Computed values

With PBE+D3, we obtain for B3 AlP an average volume per atom of 20.5 A^3/atom.
With DFT-r2SCAN, we obtain for Cl2 H4 Mg1 O2 (C2/m) (+3.38% shear, axes [001] and [010]) a computed minimum direct band gap of 6.131 eV.
Calculations on As1 F1 Hg2 (R-3m) (P = 10 GPa) with DFT (LDA) yield an electronic DOS in a window of about ±0.2 eV centered on the Fermi energy of 0.270 states/eV per atom and a Fermi-surface average of v_F of 6.538 10⁵ m/s.
With PBE+U, we obtain for GdPt2C (P6222) an average volume per atom of 16.7 A^3/atom.
Calculations on Pd1 Se1 (Fm-3m) with MACE-MPA-0 (machine-learned potential) yield a G_VRH of 18.05 GPa, a Young's modulus (Voigt–Reuss–Hill average) of 51.21 GPa and a structural energy difference relative to the P42/m form of 116.6 meV per atom.
Calculations on ordered GeS0.5Te0.5 (Cm) with DFT (LDA) yield an average volume per atom of 22.3 A^3/atom.
With DFT (LDA), we obtain for a 2D form of Mo1 Re1 Se4 an electron work function of 4.55 eV.
Calculations on Al1 Pb6 Sn1 Zr10 (P-31m) (uniaxial strain ε = +0.75% along [11-20]) with MACE-MPA-0 (machine-learned potential) yield an elastic strain energy of 0.643 meV per atom and a uniaxial tensile stress (negative in compression) of 1.197 GPa.